DFT results

| formula | symmetry | measured | theory | result |
|---|---|---|---|---|
| chalcopyrite MgSiN$_2$ | - | MgSiN2 (Pna21): density = 3140 kg/m³ (ceramic, 300 K) | r2SCAN | density ρ 3.16 g cm⁻³; energy relative to the most stable decomposition products 33 meV/atom; cohesive energy E$_c$ 5.33 eV atom⁻¹ |
| CuGa$_2$Te$_3$I | Cm | - | r2SCAN+rVV10 | density ρ 5.59 g cm⁻³; energy relative to the most stable decomposition products 23 meV/atom; cohesive energy E$_c$ 3.11 eV atom⁻¹ |
| YInSe$_2$ | R$\bar{3}$m | - | r2SCAN+rVV10 | density ρ 5.36 g cm⁻³; energy relative to the most stable decomposition products 33 meV/atom; cohesive energy E$_c$ 4.60 eV atom⁻¹ |
| MgIn$_2$S$_4$ | I$\bar{4}$2m | MgIn2S4 (spinel, Fd-3m): density = 4.132 g/cm³ (X-ray density) | r2SCAN | density ρ 3.57 g cm⁻³; energy relative to the most stable decomposition products 42 meV/atom; cohesive energy E$_c$ 3.62 eV atom⁻¹ |
| Ba$_2$BiCl | R$\bar{3}$m | - | r2SCAN+rVV10 | density ρ 5.45 g cm⁻³; energy relative to the most stable decomposition products 96 meV/atom; cohesive energy E$_c$ 3.91 eV atom⁻¹ |
| full-Heusler Co$_2$MnSi | - | - | r2SCAN | density ρ 7.66 g cm⁻³; energy relative to the most stable decomposition products -122 meV/atom; cohesive energy E$_c$ 4.83 eV atom⁻¹; total DOS at the Fermi energy 0.28 per eV per atom |
| chalcopyrite AgGaSe2 | I-42d | density = 5.7 g/cm³ (chalcopyrite, 298 K), cohesive energy = 3.651 eV per atom (mass spectrometry) | r2SCAN | density ρ 5.60 g cm⁻³; energy relative to the most stable decomposition products -39 meV/atom; cohesive energy E$_c$ 3.23 eV atom⁻¹ |
| SrCu2Ge2 | I4/mmm | - | r2SCAN | density ρ 6.49 g cm⁻³; energy relative to the most stable decomposition products -15 meV/atom; cohesive energy E$_c$ 3.87 eV atom⁻¹; total DOS at the Fermi energy 0.31 per eV per atom |